* amorphous In-Ga oxide (In:Ga = 1:1), O atom (bonded to 3 In and 1 Ga; 3.44 Å from the defect) at interstitial H (charge +1; as a hydroxyl; nearest metals Ga at 2.4 Å, Ga at 2.5 Å, In at 2.6 Å, In at 2.6 Å and In at 2.7 Å): HSE06 on r²SCAN geometries (remark: such values missed their lab check; a learned potential made the glass) quadrupole coupling C_Q of ¹⁷O 2.02 MHz
* amorphous InGaZnO4 generated with a cooling rate of 270 K/ps, O atom (neighbours Ga at 1.79 Å (which has 4 O), Zn at 2.01 Å (5 O), In at 2.06 Å (6 O)), defect-free, quenched sample 8, 1 eV broadening, energy scale calibrated to ZnO's measured peak: r²SCAN with half a core hole (remark: not checked against measurements; a learned potential made the glass) peak cross-section of the O K-edge absorption (1st of 4 peaks) 0.99 Mb, peak cross-section of the O K-edge absorption (2nd of 4 peaks) 0.93 Mb, peak cross-section of the O K-edge absorption (3rd of 4 peaks) 0.74 Mb, peak cross-section of the O K-edge absorption (4th of 4 peaks) 0.70 Mb
* ordered Ga0.125Al0.875N [Cm, monoclinic], Al-site vanadium, an ordered alloy, on the 4b site with 4 N neighbours at a mean 1.89 Å: HSE06 (remark: this method missed its lab check on levels) zero phonon line (electron capture at charge +1) 2.97 eV, relaxation energy (electron capture at charge +1) 0.80 eV, mean phonon energy (electron capture at charge +1) 94 meV, lower bound on the Huang Rhys factor (electron capture at charge +1) 8.5, classical barrier to nonradiative capture (electron capture at charge +1) 1.49 eV, emission peak if radiative (electron capture at charge +1) 2.18 eV
* Mo(110) with no preadsorbed species, band of the bend of CH bonded to two C and two Mo (mixed with the bend of CH bonded to two C and Mo; C-C stretch of CH bonded to two C and Mo; the 3rd highest in wavenumber of 5 such; one mode per cell) at the reacting site after the step C5H5* → C5H4* + H* (earlier: Cp is adsorbed alone), 1.1 nm² cell: PBEsol (remark: such values missed their lab check in r2SCAN+rVV10; the product may have lower forms) harmonic wavenumber 980 cm-1
* Si3H8* → SiH3SiH2* + SiH3* on Cl-precovered, Si-terminated CoSi2(111) (9.0 Cl/nm²), 1.12 nm² cell: RPBE//rev-vdW-DF2 (remark: the surface itself rearranges; may include a further rebuilding of the surface; only an estimate, as no saddle converged; it binds differently on the clean surface; the top lies below the separated reactants or products) energy of the transition state less that on the clean surface, both relative to the gas 1.80 eV
* monoclinic HfO2, Si–W complex (SiHf–WHf), charge -1, spin 1/2, about C1 symmetry, nucleus: O with 2 Hf at 2.03 to 2.09 Å and 1 W at 2.09 Å, 2.09 Å from the atom with the most spin: HSE06 (remark: may be spin-contaminated) principal ¹⁷O hyperfine value (smallest in size) -6.00 MHz, principal ¹⁷O hyperfine value (middle in size) 6.03 MHz, principal ¹⁷O hyperfine value (largest in size) 13.6 MHz, core-polarization part of the isotropic ¹⁷O hyperfine coupling 4.15 MHz
* one Hf atom on free-standing monolayer 1H-MoS2 with O in place of both S atoms of one column, where it lands: r²SCAN+rVV10 (remark: this method missed its lab check; the atom pulls one of the sheet's from its place) distance from the sheet's mid-plane 2.24 Å
* rocksalt-structured ZnO with 16.7% of its cation sites taken by Na and 16.7% by Y, stress-free, one quasi-random Zn32Na8Y8O48 cell: PBEsol (remark: not checked against measurements) lattice constant a 4.442 Å
* loss of one H atom from adsorbed CHCCHC to the Ir(100) surface, leaving CCHCC* and H*: r²SCAN+rVV10//rev-vdW-DF2 (remark: the same calculation in rev-vdW-DF2 missed its lab check) activation barrier from the adsorbed reactant 1.02 eV
* amorphous mixed oxide of indium, gallium and zinc in the atomic proportions 1:4:1, Zn atom (bonded to 3 O and 1 H; to 4 O without the defect; 1.73 Å from the defect) at an O vacancy holding two H (charge 0; as two H on metals; the missing O was bonded to 1 In, 1 Ga and 2 Zn; nearest metals Zn at 1.9 Å, Zn at 2.0 Å, In at 2.2 Å, Ga at 2.3 Å and Ga at 3.6 Å): LAK on r²SCAN geometries (remark: such values missed their lab check; a learned potential made the glass; includes a lasting rearrangement of the glass) quadrupole coupling C_Q of ⁶⁷Zn -19.0 MHz
* m-ZrO2, Zr-site Os (OsZr), charge 0, spin 1, about C1 symmetry: HSE06 net spin on all the O atoms 0.43 electrons, net spin on all the Os atoms 1.53 electrons, net spin on all the Zr atoms 0.04 electrons
* AlTi2N [P6_3/mmc, hexagonal], C at an interstitial site (C_i), most stable site, C takes a site of N and pushes that atom out, C next to 6 Ti, host N displaced off the lattice sites, C taken from CH4 with release of H2: r²SCAN+rVV10 on rescaled r²SCAN geometries (remark: not checked against measurements; the lowest interstitial has a host atom off its site, which may take a high barrier to reach; in the undisturbed crystal it would dissolve less, bind to vacancies more strongly and perhaps move faster) solution energy (without zero-point energy) 1.60 eV, solution energy (with zero-point energy from r2SCAN) 1.05 eV
* InP, In-site Na (NaIn), charge -1, spin 1/2, about C3v symmetry, nucleus: In with 4 P at 2.50 to 2.58 Å, 5.17 Å from the atom with the most spin, mean of 6 alike: HSE06 net spin on the atom (in its Voronoi cell) -0.001 electrons
* amorphous In-Zn oxide (In:Zn = 1:2), O atom (bonded to 2 In and 2 Zn; 3.08 Å from the defect) at an O vacancy with one H 2.9 Å away (charge -1; as H on metal; the missing O was bonded to 4 Zn; the metals nearest to the vacant site are Zn at 1.5 Å, Zn at 1.6 Å, Zn at 1.8 Å, Zn at 2.3 Å and Zn at 3.2 Å): r²SCAN (remark: such values missed their lab check; a learned potential made the glass; it may ionize in a larger cell; metals trap two of the electrons, and in HSE06 such forms are almost never as stable as charge +1; the sign means little, as η is near 1) quadrupole coupling C_Q of ¹⁷O 2.08 MHz, field-gradient asymmetry η 0.97
* Al2Pt [Fm-3m, cubic], freestanding (110) thin film (t = 1.88 nm), 9 atomic layers, 300 K, current along [1-10]: RPBE on rescaled r²SCAN geometries (remark: not checked against measurements) ballistic conductance per width (Fermi level shifted by -0.2 eV) 16.3 G₀/nm, ballistic conductance per width (Fermi level shifted by -0.1 eV) 16.2 G₀/nm, ballistic conductance per width (Fermi level shifted by +0.1 eV) 15.6 G₀/nm, ballistic conductance per width (Fermi level shifted by +0.2 eV) 16.9 G₀/nm
* H_fcc/Ru(0001) at θ_H = 1, C atom (bonded to H and C, and to 2 Ru of the surface) of intact adsorbed C2H2, coverage 0.99 per nm²: r²SCAN+rVV10 (remark: at best metastable, as a reacted form is lower; a bond of the surface opens) bond length C-H 1.09 Å, bond length C-C 1.39 Å, shortest bond length C-Ru (to the surface) 2.04 Å, longest bond length C-Ru (to the surface) 2.20 Å, height above the adsorbate-free surface's top heavy atom 1.8 Å